{"compound": "adsorbate-free monoclinic WO₃(001) surface", "system": "ordered monolayer of the phosphonic acid C6H6F9O3P (R-PO(OH)2 → RPO3H* + H*, R = 1H,1H,2H,2H-perfluorohexyl, H* on a surface anion), packing density 1.84 molecules/nm², 1 per supercell", "method": "BEEF-vdW on rev-vdW-DF2 geometries", "remark": "not checked against measurements; protons moved, so the layer isn't quite the equation's product", "reaction energy per molecule (from the uncoated surface and the gas, negative if favourable) [eV]": -1.95}
{"compound": "monoclinic Ga₂O₃", "system": "Pd_Ga, octahedrally coordinated Ga site, q = +1", "method": "DFT-PBEsol", "distance from Pd to O (the nearest O) [Å]": 1.98, "stretching force constant between Pd and O (the nearest O) [eV/Å²]": 11.9, "distance from Pd to O (the 2nd to 4th nearest O) [Å]": 1.99, "stretching force constant between Pd and O (the 2nd to 4th nearest O) [eV/Å²]": 11.1, "distance from Pd to O (the 5th to 6th nearest O) [Å]": 2.02, "stretching force constant between Pd and O (the 5th to 6th nearest O) [eV/Å²]": 9.1}
{"compound": "AlGa₃P₄", "space_group": "P4̄3m", "system": "Cr_Ga, ordered alloy", "method": "DFT-HSE06", "remark": "this method missed its lab check", "highest stable charge [e]": 1}
{"compound": "adsorbed CCCC(C)O → adsorbed CCCCC + adsorbed O on η2-CuAl(001) with Al/Cu termination, lattice axes labelled so that b < c < a", "method": "rev-vdW-DF2", "remark": "the surface itself rearranges", "C-O distance in the transition state (breaking bond) [Å]": 1.85, "magnitude of the transition state's imaginary frequency (rigid slab) [cm-1]": 386, "net Bader charge on the adsorbate in the transition state [e]": -4.17, "zero-point correction to the forward barrier [eV]": -0.08}